DFT results

Pt6Cu5Sb, (001) film, about 12 Å thick (on the ordered crystal's own axes), with Ag for the outermost Cu by HSE12 => WF 4.81 eV
(10-10)-oriented hexagonal intermetallic Mg5Cu surface (P-62m), t_film = 18.4 Å by TM => WF 3.45 eV
SnBiSe (P3m1), sheet, 2 layers by SCAN (remark: doubtful) => WF 3.49 eV
InBiS2 (P21/m), (100) surface, 12.5 Å film by DFT-HSE06 => WF 4.55 eV
Ca3Pt4Si2 (C2/m), (010) surface, 6.4 Å film by rMS-RPBEl => WF 3.10 eV
monoclinic calcium iridium boride (CaIrB) (C2/m), (110) facet, t_film = 10.9 Å by r2SCAN+SOC => WF 3.67 eV
Ta4AlSi (I422), (100) surface, 9.3 Å film by r2SCAN+SOC => WF 3.76 eV
ZrW2MoN2 (P4mm), (110) surface, 6.4 Å film by DFT-PBEsol => WF 3.97 eV
SrLaAu3 (Cmcm), (001) surface, 9.1 Å film by DFT-r2SCAN => WF 3.15 eV
(010)-oriented orthorhombic intermetallic MnFe3Co2 surface (Cmmm), t_film = 6.0 Å by PBEsol+SOC => WF 4.93 eV
(100)-oriented orthorhombic intermetallic TaNb2Ru5 surface (Pbam), t_film = 10.8 Å by DFT (LDA) => WF 4.07 eV
Y2Ag2Sn (P4/mbm), (100) surface, 7.6 Å film by DFT-HSE06 => WF 3.21 eV